Simulation summary

According to r2SCAN+rVV10, CsHgScBr6 (P312, No. 149) has a magnitude of the Hg quadrupole coupling constant of 7.84 MHz and a position of the highest-frequency peak in the mercury NQR spectrum of 3.92 MHz. At the DFT (r2SCAN) level, Y2IrAuAl4 (Amm2, No. 38) shows a magnitude of the Au quadrupole coupling constant of 220 MHz and a position of the highest-frequency peak in the gold NQR spectrum of 111 MHz. According to DFT (r2SCAN), HfAuIn (I4/mmm, No. 139) has a magnitude of the Au quadrupole coupling constant of 204 MHz and a position of the highest-frequency peak in the gold NQR spectrum of 102 MHz. According to DFT (r2SCAN), K2CoTe3O12 (R-3m) has a magnitude of the Co quadrupole coupling constant of 117 MHz, a position of the highest-frequency peak in the cobalt NQR spectrum of 25.0 MHz, a principal EFG component Vzz at the Te site of -19.5 ×10²¹ V/m² and a ηQ(Te) of 0.11.